compound & system & theory & remark & energy change from the stoichiometric interface (relative to N2 and O2 at 0 K, uncorrected) [eV per N replaced] \\
\hline
shorted MIM capacitor with a wurtzite Al$_{0.67}$Sc$_{0.33}$N(0001) dielectric and Pt(111) electrodes & 8 cation planes thick, ordered alloy with zigzag chains of the rarer cation, fcc Pt strained to fit the film, abrupt single-domain model, with 1 N removed and 1 O added for each outermost cation at its top interface, polarized toward the top interface & PBEsol on r2SCAN+rVV10 geometries & not checked against measurements; includes any change in the interface's reconstruction & -2.99 \\